Calculations on FeVS4 (I-4) with r2SCAN yield a largest atomic moment of 3.44 μB, a magnetisation of 0.00 T and a lead of parallel spins over the best other order of -90 meV per magnetic atom.

Calculations on Al2SeF4 (P21) with r2SCAN+rVV10 yield a density of 3.22 g/cm³, an energy above competing phases of 57 meV/atom and a cohesive energy of 5.12 eV/atom.

With r2SCAN+U, we obtain for Y3TiO6 (R-3) a volume of 13.8 Å³ per atom.

Calculations on Nb5Sn3 (I4/mcm) with the RPA on formation and cohesion (on r2SCAN's orbitals) (remark: from white Sn) yield a formation energy by the RPA of -0.28 eV per atom.

With r2SCAN+rVV10, we obtain for AgInGe2As4 (I-4) a shear modulus of 31 GPa and a Young's modulus of 80 GPa.

Calculations on Ag2BeSiO4 (I-4) with r2SCAN yield a density of 5.92 g/cm³, an energy above competing phases of 9 meV/atom and a cohesive energy of 5.13 eV/atom.

Calculations on Mg2CoSe3 (Pmm2) with r2SCAN+rVV10 yield a calculated band gap of 0.00 eV.

With r2SCAN+rVV10, we obtain for ScAlP (I4/mmm) a density of 2.76 g/cm³, an energy above competing phases of 334 meV/atom, a cohesive energy of 4.64 eV/atom and a states at Fermi level of 0.37 per eV per atom.

Calculations on BaAuF6 (C2/m) with r2SCAN+rVV10 yield a formation energy of -2.34 eV per atom.

Calculations on Sn12Ge5 (Fd-3m) with r2SCAN yield a net magnetic moment of 0.00 μB per atom.

With r2SCAN, we obtain for HfMo2O5 (P-1) a net magnetic moment of 0.00 μB per atom.

With r2SCAN, we obtain for Bi8IrO15 (P1) a volume of 16.1 Å³ per atom.

With r2SCAN, we obtain for CoPd14Tl5BH4 (P4/m) a net magnetic moment of 0.00 μB per atom.

Calculations on scandium(III) telluride (Immm) with r2SCAN+rVV10 yield a calculated least direct gap of 0.86 eV.

With r2SCAN+rVV10, we obtain for WBi3 (Cmce) a calculated band gap of 0.00 eV.

With r2SCAN, we obtain for Ir2CoGa (Fm-3m) a volume of 13.3 Å³ per atom.